First-principles data

Formula & Space group & System & Method & Result & experiment \\
\hline
HfMoGe & Pnma, orthorhombic & (010) in-plane biaxial strain of +1% & HISS & density of states N(E) averaged over approximately EF ± 0.4 eV 0.307 states/eV per atom; total energy per atom referenced to zero strain 3.043 meV atom⁻¹; avg. in-plane stress (+ = tension) 2.953 GPa & - \\
4Hb-tantalum(IV) sulfide & - & (0001) in-plane biaxial strain of +1% & rVV10 & density of states N(E) averaged over approximately EF ± 0.4 eV 0.565 states/eV per atom; total energy per atom referenced to zero strain 2.710 meV atom⁻¹; avg. in-plane stress (+ = tension) 2.147 GPa & - \\
η-AuSn₄ & Ccce, orthorhombic & - & HSE & density of states N(E) averaged over approximately EF ± 0.4 eV 0.373 states/eV per atom & - \\
Ta2TiC3 & P4/nmm & - & r²SCAN+SOC & density of states N(E) averaged over approximately EF ± 0.4 eV 0.278 states/eV per atom & - \\
Nb₂Mo₂SSe₇ & P3m1, trigonal & - & rVV10 & density of states N(E) averaged over approximately EF ± 0.4 eV 0.425 states/eV per atom; shear modulus (VRH average) 25.35 GPa; isotropic Young's modulus in the Voigt–Reuss–Hill (VRH) scheme 64.84 GPa; elastic tensor component C11 148.7 GPa; elastic tensor component C12 46.83 GPa; elastic tensor component C13 12.44 GPa & - \\
IrC₂ & Immm, orthorhombic & - & HSE & density of states N(E) averaged over approximately EF ± 0.4 eV 0.266 states/eV per atom & - \\
Hf₂PTe₂ & C2/m, monoclinic & - & BEEF-vdW & density of states N(E) averaged over approximately EF ± 0.4 eV 0.332 states/eV per atom & - \\
karelianite (vanadium trioxide) & - & - & GGA-PBEsol & density of states N(E) averaged over approximately EF ± 0.4 eV 0.514 states/eV per atom; spin polarization near the Fermi level 22.56 %; largest local magnetic moment (spin contribution) 0.868 Bohr magnetons & ordered moment = 1.2 μB (for V) \\